Simulation summary

BN [F$\bar{4}$3m], interstitial phosphorus (P$_\text{i}$) diffusion, path: the lowest for long-range travel, charge +1
functional: PBEsol
remark: a rival form or path lies close; not checked against measurements
volume of migration, defined as +∂E$_m$/∂p: 1.3 Å3
lowest slope of migration energy vs. tensile biaxial strain in the (001) plane among hop orientations: -170 meV/%
biaxial strain sensitivity of the activation energy for migration, (001) plane, tension positive, signed maximum over orientations: 199 meV/%
lowest (signed) strain coefficient of the migration energy among orientations, under uniaxial tension along [110]: -86 meV/%
largest (most positive) strain coefficient of the migration energy among orientations, under uniaxial tension along [110]: 207 meV/%

α-Ti, interstitial helium (He$_\text{i}$) diffusion, path: the lowest for long-range travel
functional: RPBE
remark: a rival form or path lies close; the same calculation in PBEsol missed its lab check
volume of migration, defined as +∂E$_m$/∂p: 0.5 Å3
strain derivative of the migration barrier for biaxial strain in the (001) plane (tensile positive): -14 meV/%
lowest (signed) strain coefficient of the migration energy among orientations, under uniaxial tension along [100]: -8 meV/%
largest (most positive) strain coefficient of the migration energy among orientations, under uniaxial tension along [100]: 4 meV/%

zinc-blende InP [F-43m], C migration by the interstitial mechanism, path: the lowest for long-range travel, charge 0
functional: r²SCAN
remark: a change of spin could lower the barrier; this method missed its lab check
volume of migration, defined as +∂E$_m$/∂p: -1.5 Å3
lowest slope of migration energy vs. tensile biaxial strain in the (001) plane among hop orientations: -34 meV/%
biaxial strain sensitivity of the activation energy for migration, (001) plane, tension positive, signed maximum over orientations: 87 meV/%
lowest (signed) strain coefficient of the migration energy among orientations, under uniaxial tension along [110]: -46 meV/%
largest (most positive) strain coefficient of the migration energy among orientations, under uniaxial tension along [110]: 48 meV/%

hafnon (HfO$_4$Si), interstitial antimony (Sb$_\text{i}$) diffusion, path: the lowest for long-range travel along one line, charge -1
functional: r²SCAN
remark: a rival form or path lies close; not checked against measurements
volume of migration, defined as +∂E$_m$/∂p: 0.1 Å3
strain derivative of the migration barrier for biaxial strain in the (001) plane (tensile positive): -131 meV/%
strain derivative of the migration barrier for uniaxial stress along [100] (tensile strain positive): -62 meV/%

m-O$_2$Zr, diffusion of the F$_\text{O}$-v$_\text{O}$ complex, path: the lowest for long-range travel within one plane, charge +1
functional: r²SCAN
remark: a rival form or path lies close; not checked against measurements
volume of migration, defined as +∂E$_m$/∂p: -0.7 Å3
strain derivative of the migration barrier for biaxial strain in the (001) plane (tensile positive): 8 meV/%
strain derivative of the migration barrier for uniaxial stress along [100] (tensile strain positive): -10 meV/%

GaSb, interstitial boron (B$_\text{i}$) diffusion, path: the lowest for long-range travel, charge +1
functional: r²SCAN
remark: a rival form or path lies close; not checked against measurements
volume of migration, defined as +∂E$_m$/∂p: 10.5 Å3
lowest slope of migration energy vs. tensile biaxial strain in the (001) plane among hop orientations: -69 meV/%
biaxial strain sensitivity of the activation energy for migration, (001) plane, tension positive, signed maximum over orientations: 17 meV/%
lowest (signed) strain coefficient of the migration energy among orientations, under uniaxial tension along [110]: -72 meV/%
largest (most positive) strain coefficient of the migration energy among orientations, under uniaxial tension along [110]: 16 meV/%

hexagonal La$_2$O$_3$ [P$\bar{3}$m1], diffusion of the Sc$_\text{La}$-v$_\text{La}$ complex, path: the lowest for long-range travel within one plane, charge -3
functional: DD-r²SCAN
remark: a rival form or path lies close; not checked against measurements
volume of migration, defined as +∂E$_m$/∂p: 6.1 Å3
strain derivative of the migration barrier for biaxial strain in the (001) plane (tensile positive): -106 meV/%
lowest (signed) strain coefficient of the migration energy among orientations, under uniaxial tension along [100]: -142 meV/%
largest (most positive) strain coefficient of the migration energy among orientations, under uniaxial tension along [100]: 199 meV/%

cubic AsB, diffusion of the Zr$_\text{B}$-v$_\text{B}$ complex, path: the lowest for long-range travel, charge -2
functional: r²SCAN
remark: a rival form or path lies close; not checked against measurements
volume of migration, defined as +∂E$_m$/∂p: -0.7 Å3
lowest slope of migration energy vs. tensile biaxial strain in the (001) plane among hop orientations: -199 meV/%
biaxial strain sensitivity of the activation energy for migration, (001) plane, tension positive, signed maximum over orientations: 153 meV/%
lowest (signed) strain coefficient of the migration energy among orientations, under uniaxial tension along [110]: -184 meV/%
largest (most positive) strain coefficient of the migration energy among orientations, under uniaxial tension along [110]: 139 meV/%

AlAs, interstitial tin (Sn$_\text{i}$) diffusion, path: the lowest for long-range travel, charge +2
functional: HSE06
remark: a rival form or path lies close; not checked against measurements
volume of migration, defined as +∂E$_m$/∂p: -0.1 Å3
lowest slope of migration energy vs. tensile biaxial strain in the (001) plane among hop orientations: -22 meV/%
biaxial strain sensitivity of the activation energy for migration, (001) plane, tension positive, signed maximum over orientations: 46 meV/%
lowest (signed) strain coefficient of the migration energy among orientations, under uniaxial tension along [110]: -68 meV/%
largest (most positive) strain coefficient of the migration energy among orientations, under uniaxial tension along [110]: 47 meV/%

zincblende CSi, interstitial platinum (Pt$_\text{i}$) diffusion, path: the lowest for long-range travel, charge +2
functional: r²SCAN
remark: a rival form or path lies close; not checked against measurements
volume of migration, defined as +∂E$_m$/∂p: -4.4 Å3
lowest slope of migration energy vs. tensile biaxial strain in the (001) plane among hop orientations: -117 meV/%
biaxial strain sensitivity of the activation energy for migration, (001) plane, tension positive, signed maximum over orientations: 335 meV/%
lowest (signed) strain coefficient of the migration energy among orientations, under uniaxial tension along [110]: -120 meV/%
largest (most positive) strain coefficient of the migration energy among orientations, under uniaxial tension along [110]: 305 meV/%

C [Fd$\bar{3}$m], interstitial vanadium diffusion, path: the lowest for long-range travel, charge +1
functional: HSE06
remark: the same calculation in r2SCAN missed its lab check
volume of migration, defined as +∂E$_m$/∂p: 0.6 Å3
strain derivative of the migration barrier for biaxial strain in the (001) plane (tensile positive): -31 meV/%
lowest (signed) strain coefficient of the migration energy among orientations, under uniaxial tension along [110]: -249 meV/%
largest (most positive) strain coefficient of the migration energy among orientations, under uniaxial tension along [110]: 218 meV/%

cubic O$_3$Y$_2$, diffusion of the Mg$_\text{Y}$-v$_\text{Y}$ complex, path: the lowest for long-range travel, charge -4
functional: HSE06
remark: the pair may not be bound; a rival form or path lies close; not checked against measurements
volume of migration, defined as +∂E$_m$/∂p: -3.4 Å3
lowest slope of migration energy vs. tensile biaxial strain in the (001) plane among hop orientations: -42 meV/%
biaxial strain sensitivity of the activation energy for migration, (001) plane, tension positive, signed maximum over orientations: 181 meV/%
lowest (signed) strain coefficient of the migration energy among orientations, under uniaxial tension along [110]: -51 meV/%
largest (most positive) strain coefficient of the migration energy among orientations, under uniaxial tension along [110]: 101 meV/%

zinc-blende GaAs [F-43m], Ag migration by the interstitial mechanism, path: the lowest for long-range travel, charge +1
functional: HSE06
remark: a rival form or path lies close; the same calculation in r2SCAN missed its lab check
volume of migration, defined as +∂E$_m$/∂p: 4.1 Å3
strain derivative of the migration barrier for biaxial strain in the (001) plane (tensile positive): -21 meV/%
lowest (signed) strain coefficient of the migration energy among orientations, under uniaxial tension along [110]: -24 meV/%
largest (most positive) strain coefficient of the migration energy among orientations, under uniaxial tension along [110]: 4 meV/%

θ-Al2O3 [C2/m], Mo migration by the interstitial mechanism, path: the lowest for long-range travel along one line, charge +2
functional: PBEsol
remark: a rival form or path lies close; not checked against measurements
volume of migration, defined as +∂E$_m$/∂p: 4.4 Å3

hexagonal GeO$_2$, interstitial molybdenum (Mo$_\text{i}$) diffusion, path: the lowest for long-range travel along one line, charge +2
functional: HSE06
remark: a rival form or path lies close; not checked against measurements
volume of migration, defined as +∂E$_m$/∂p: -7.0 Å3

cubic O$_3$Sc$_2$, interstitial gold (Au$_\text{i}$) diffusion, path: the lowest for long-range travel, charge +1
functional: HSE06
remark: a rival form or path lies close; not checked against measurements
volume of migration, defined as +∂E$_m$/∂p: 7.0 Å3
lowest slope of migration energy vs. tensile biaxial strain in the (001) plane among hop orientations: -125 meV/%
biaxial strain sensitivity of the activation energy for migration, (001) plane, tension positive, signed maximum over orientations: -47 meV/%
lowest (signed) strain coefficient of the migration energy among orientations, under uniaxial tension along [110]: -151 meV/%
largest (most positive) strain coefficient of the migration energy among orientations, under uniaxial tension along [110]: 78 meV/%

rhombohedral AlLaO$_3$ [R$\bar{3}$c], interstitial helium (He$_\text{i}$) diffusion, path: the lowest for long-range travel, charge 0
functional: HSE06
remark: rough, as the host's stress is far from linear; depends on the cell's size; not checked against measurements
volume of migration, defined as +∂E$_m$/∂p: 1.9 Å3
strain derivative of the migration barrier for biaxial strain in the (001) plane (tensile positive): -159 meV/%
lowest (signed) strain coefficient of the migration energy among orientations, under uniaxial tension along [100]: -175 meV/%
largest (most positive) strain coefficient of the migration energy among orientations, under uniaxial tension along [100]: 35 meV/%